Simulation summary

crystal  symmetry  system  method  remark  result
PtPdSr2O6  P312  -  PBEsol+DMFT  -  highest long-lived on-site d-electron moment in the paramagnetic (PM) phase 0.017 μ_B; largest unscreened (instantaneous) d-shell local moment 1.109 μ_B
Ra4TeSeF4  Cmmm  -  PET-MAD-S 1.6 (machine-learned potential)  -  V/N 29.3 Å^3/atom
MgGaAl  Imma, no. 74  -  r²SCAN  -  heat of formation -0.04 eV per atom
Ruddlesden-Popper barium orthostannate  -  +1% uniaxial strain along [001], other dimensions held  HSE06  -  mean nearest-neighbor separation 2.245 angstrom; min. O–1NN distance 2.070 angstrom; largest O–ligand distance in the first coordination shell 2.077 angstrom
TaRhRu  P6$_{3}$/mmc, no. 194  -  r²SCAN  -  min. optical phonon freq. at Γ (imag. as negative) 70.48 1/cm
Hf$_{3}$TaC$_{2}$N$_{2}$  P4/mmm, no. 123  -  PET-OMat-S (machine-learned potential)  -  K$_{0}$ 264 GPa
La$_{2}$CuGaAl$_{6}$  P4mm, no. 99  -  PBEsol  -  intrinsic resistivity at 300 K 33.6 uOhm cm
BaSrTlTaO6  F-43m  -  BEEF-vdW  -  max. Γ phonon freq. (computed cell) 785.7 1/cm
NiCo$_{4}$Pd  P2/m, no. 10  -  PBEsol  -  near-Fermi-level density of states (DOS, window half-width ≈ 0.2 eV) 0.864 states/eV per atom; spin polarization near the Fermi level -63.82 %; Voigt–Reuss–Hill shear modulus 112.4 GPa; polycrystalline Young's modulus (Hill) 290.1 GPa; largest atomic spin magnetic moment 1.735 μ_B; Hill-averaged Poisson ratio 0.291
NaAgCdSiO$_{4}$  I-4, no. 82  -  HSE06  -  calculated bandgap 2.47 eV
BaMgO$_{2}$  P4/nmm, no. 129  -  rigid-ion Morse (force field)  without LO-TO splitting  highest-frequency Γ mode without LO–TO splitting 614 1/cm
CuAl4Si  R-3m  -  HSE06  -  near-Fermi-level density of states (DOS, window half-width ≈ 0.2 eV) 0.261 states/eV per atom
CaPb$_{4}$Se$_{2}$S$_{3}$  C2/m, no. 12  -  r²SCAN  doubtful: two programs disagree under PBEsol  harmonic mean of the directional hole effective masses 0.346 mₑ
Ti$_{5}$In  P-62m, no. 189  -  HSE06  -  K$_{0}$ 125 GPa
Sn$_{2}$Si$_{3}$C$_{3}$  Pm, no. 6  -  PET-MAD-S 1.6 (machine-learned potential)  -  V/N 15.8 Å^3/atom
Ag$_{2}$Sb$_{2}$O$_{7}$  C2/m, no. 12  -  r²SCAN  doubtful: two programs disagree under PBEsol  cell length b 8.748 angstrom